Computed values

Compound & Space group & System & Method & Remark & Result & observed \\
\hline
Fe2Ni5Pd5 & Pmmm & Pmmm order with 33% unlike pairs & EAM (force field) & - & volume 12.8 Å³/atom & - \\
Co & Pm-3n & - & DFT (PBEsol) & - & density of states within about 0.2 eV of the Fermi level 1.160 states/eV per atom; spin polarisation near the Fermi level -75.19 %; largest spin moment on one atom 1.746 μB & Co (phase not stated): ordered moment = 1.71 μB (for Co, net of 3d and 4s parts, neutron diffraction) \\
cubic Cd₃In & Pm3̄m, cubic & +0.8% equibiaxial strain in (001) & WC & doubtful & energy relative to the unstrained cell 0.814 meV/atom & - \\
Co6LiZnGa4 & I4/mmm & +1% biaxial strain in the (100) plane & r²SCAN+SOC & - & density of states within about 0.4 eV of the Fermi level 0.667 states/eV per atom & - \\
2H-YCuO2 & P63/mmc & -4.5% biaxial strain in the (0001) plane & DFT (r2SCAN) & - & onset of strong absorption (10 per μm) 3.149 eV; reflectance at 589 nm 16.16 %; refractive index at 589 nm 2.345; extinction coefficient at 589 nm 0.000; refractive index at 193 nm 2.175 & - \\
tetragonal RuRhCo₂Al₄ & I4/mmm, tetragonal & +0.75% equibiaxial strain in (001) & DFT (PBEsol) & - & density of states within about 0.2 eV of the Fermi level 0.292 states/eV per atom; energy relative to the unstrained cell 1.704 meV/atom; mean in-plane stress, positive in tension 2.896 GPa & - \\
tetragonal HgF (mercurous fluoride) & I4/mmm, tetragonal & 0.5 GPa & optPBE-vdW & without LO-TO splitting & highest zone-center phonon frequency 320 cm-1 & - \\
tetragonal YCo₂As₂ & I4/mmm, tetragonal & - & DFT (r2SCAN) & - & net magnetic moment 0.35 μB/atom & - \\
orthorhombic Ru₂Ni₄CoCu & C222, orthorhombic & - & DFT (PBEsol) & - & density 10.38 g/cm³; mean distance to the nearest neighbour 2.483 Å; lattice constant a 4.991 Å; lattice constant b 7.138 Å; lattice constant c 5.024 Å; mean distance from the Ni site to its 12 nearest neighbours 2.511 Å & - \\
η-AuSn₄ & Ccce, orthorhombic & uniaxially strained by +1.2% along [100] & DFT (LDA) & - & density of states within about 0.2 eV of the Fermi level 0.448 states/eV per atom & - \\
monoclinic C₁₄H₄Se₁₂ & P2₁, monoclinic & - & mTASK & - & mean electron effective mass 3.23 m_e & - \\
Pd4In3Sn2 & C2/m & - & DFT (r2SCAN) & - & density of states within about 0.2 eV of the Fermi level 0.337 states/eV per atom & - \\
Sn5HgSe6 & C2/m & - & DFT (PBEsol) & - & theoretical band gap 0.00 eV & - \\
trigonal Eu₂GeN₂O₂ & P3̄m1, trigonal & - & SevenNet-0 (machine-learned potential) & - & volume 16.7 Å³/atom & - \\
orthorhombic YSc₃BN₅ & Imm2, orthorhombic & - & BEEF-vdW & - & volume 11.9 Å³/atom & - \\
tetragonal Mn₄Co₃Ni & P4/mmm, tetragonal & - & DFT (LDA) & without LO-TO splitting & highest zone-center phonon frequency 320 cm-1 & - \\
trigonal ZrSn₂S₆ & P3̄1c, trigonal & - & r²SCAN+rVV10 & doubtful: it includes the strain energy of another functional's geometry & formation energy -0.95 eV/atom & - \\
triclinic Ag₄AlGa₃Te₈ & P1, triclinic & - & DFT (PBEsol) & - & volume 28.9 Å³/atom & - \\
cubic TaMoNiAl & F4̄3m, cubic & uniaxially strained by -0.75% along [001] & SOGGA & - & theoretical band gap 0.00 eV & - \\
monoclinic Li₂MnAs₂O₇ & C2/c, monoclinic & - & PBE+U & - & lattice constant a 16.17 Å; lattice constant b 5.165 Å; lattice constant c 9.231 Å; β of the conventional cell 112.7 ° & - \\
In2BiSe & R-3m & - & PET-OMat-S (machine-learned potential) & - & volume 28.8 Å³/atom & - \\
L12 YPd₃ & Pm3̄m, cubic & - & WC & - & density of states within about 0.2 eV of the Fermi level 0.545 states/eV per atom; mean Fermi velocity 4.203 10⁵ m/s & - \\
hexagonal PtTi₂Se₂Te₄ & P6̄m2, hexagonal & in the PtMo₂Se₂Te₄ lattice & hybrid DFT (HSE06) & - & density of states within about 0.2 eV of the Fermi level 0.315 states/eV per atom & - \\
trigonal W₂SSe₂Te & P3m1, trigonal & -0.8% equibiaxial strain in (0001) & SevenNet-0+D3(BJ) (machine-learned potential) & - & volume 20.3 Å³/atom & - \\
tetragonal YZn₂Sn₂ & P4/nmm, tetragonal & - & PET-OMat-S (machine-learned potential) & doubtful: it relaxed to a cell whose proportions differ from the given one's by over 8% & lowest optical phonon at the zone centre (negative if imaginary) -48.13 cm⁻¹ & - \\
tetragonal Zr₄PtIn₂Ga & I4/mmm, tetragonal & - & DFT (PBEsol) & - & formation energy -0.57 eV/atom & - \\
tetragonal MnAuLi & I4mm, tetragonal & - & PET-OMat-S (machine-learned potential) & - & lowest optical phonon at the zone centre (negative if imaginary) 149.2 cm⁻¹ & - \\
rhombohedral Fe₅CoNi & R3m, rhombohedral & - & MACE-MPA-0 (machine-learned potential) & - & lowest optical phonon at the zone centre (negative if imaginary) 40.44 cm⁻¹ & - \\
tetragonal Fe₃GaCd₂ & P4/mmm, tetragonal & - & DFT (LDA) & doubtful: it relaxed to a cell whose proportions differ from the given one's by over 8% & density of states within about 0.2 eV of the Fermi level 0.932 states/eV per atom; spin polarisation near the Fermi level -67.94 %; largest spin moment on one atom 2.469 μB; magnetocrystalline anisotropy (positive for an easy axis) 0.000 meV/atom; magnetocrystalline anisotropy per volume (positive for an easy axis) -0.006 MJ/m³; orbital moment of the most magnetic element 0.076 μB & - \\
orthorhombic PbHg₃Se₃Te & Pmm2, orthorhombic & - & PET-OMAD-S (machine-learned potential) & without LO-TO splitting & highest zone-center phonon frequency 162 cm-1 & - \\
trigonal Sb₃Ga₃N₅As & P3m1, trigonal & 3 GPa & HSE06+D3(BJ) & - & density of states within about 0.4 eV of the Fermi level 0.166 states/eV per atom & - \\
Zr4C3O & R-3m & - & vdW-DF-C09 & - & density of states within about 0.2 eV of the Fermi level 0.337 states/eV per atom & - \\